Calculated properties

HSE06 hybrid DFT predicts that an aluminum dopant on a zirconium site (AlZr) in monoclinic ZrO2 (space group P21/c, monoclinic) (charge 0, spin 1/2, about C1 symmetry, nucleus: Zr with 7 O at 2.05 to 2.32 Å, 2.32 Å from the atom with the most spin) (remark: a lower, rearranged state exists; the isotropic part lacks core polarization) has an axial ⁹¹Zr hyperfine coupling b (A∥ = a + 2b) of 0.56 MHz.